Q: What does PBEsol give for the band of the umbrella of CH3 bonded to Si (2 modes per cell) at the reacting site after the step O-H* + SiMe3(OMe) → O-SiMe2(OMe)* + CH4 on OH-terminated α-cristobalite SiO2(101) with 4.9 single Si-OH groups per nm² (1.6 nm² surface cell) (remark: not checked against measurements; the product may have lower forms)?
A: The IR intensity per cell with the field normal to the surface is 58 km/mol.